Formula & Space group & Case & measured & Functional & Remark & Result \\
\hline
Ge3Si3C2 & Pmm2 & - & - & PBEsol & - & calculated electronic band gap 0.0 eV \\
stannite Cu$_2$CdSnS$_4$ & I-42m & $\mathrm{Na_{Sn}}$, 1 of 4 replaced & undoped Cu2CdSnS4 (stannite, I-42m): band gap 1.29 eV (direct) & r²SCANh & doubtful: the moment doesn't fit the electron count, so bands are partly filled on this k-mesh & calculated maximum bandgap in the neighbourhood of the Fermi energy 0.620 eV; calculated gap between the highest occupied and lowest unoccupied levels 0.000 eV; total spin moment per cell 0.750 μB; largest local magnetic moment (spin contribution) 0.064 μB \\
Mg$_2$Ir$_2$Al & Immm & (0 1 0) slab, film 5.6 angstroms in thickness & - & HSE06 & - & calculated electronic band gap 0.0 eV \\
Cs$_2$AgAuTe$_2$ & P-6m2 & (11-20) slab, film 4.7 angstroms in thickness & - & HSE06 & - & calculated electronic band gap 2.6 eV \\
Mg$_2$BN$_2$Br & - & (010)-oriented slab, about 10 Å thick, with gallium in place of the outermost boron & - & r2SCAN & - & ionization energy 5.1 eV \\
ScRh$_3$ & Pm-3m & (1 1 1) slab, film 6.7 angstroms in thickness & - & HSE06 & - & calculated electronic band gap 0.0 eV \\
ZrMnIr & C2/m & $\mathrm{Ti_{Mn}}$, 1 of 12 replaced & - & r2SCAN & - & average DOS within approximately ±0.4 eV of the Fermi level 0.778 states/eV per atom; degree of spin polarisation around E$_F$ -1.84 %; largest local magnetic moment (spin contribution) 3.086 μB \\
Ba$_2$AlTe$_4$ & P2$_1$/m & $\mathrm{V_{Te}}^{0}$ (site 2 of 3), 28 atoms per supercell & - & vdW-DF3-opt2 & doubtful: the cells may differ in a second way, such as a distortion that only some of them made, so their differences needn't come from the stated change & average DOS within approximately ±0.4 eV of the Fermi level 0.041 states/eV per atom \\
HgZn$_2$SeTe$_2$ & P1 & $\mathrm{V_{Se}}^{0}$ (site 1 of 2), 24-atom supercell, elemental reference states & - & LDA & - & energy of formation 2.2 eV \\
Zr$_3$Cr$_8$Al & P3m1 & - & - & r2SCAN & - & average DOS within approximately ±0.4 eV of the Fermi level 0.942 states/eV per atom \\
L12 VIr$_3$ & - & $\mathrm{Cu_{V}}$, 1 of 8 replaced & - & HSE06 & doubtful: it includes the strain energy of another functional's geometry & energy of substitution 2.8 eV \\
SrGe$_2$IBr$_5$ & Cm & - & - & LDA & doubtful: it includes the strain energy of another functional's geometry & mixing enthalpy with respect to C2/m SrGe$_2$Br$_6$ and C2/m SrGe$_2$I$_6$ 0.780 meV/atom \\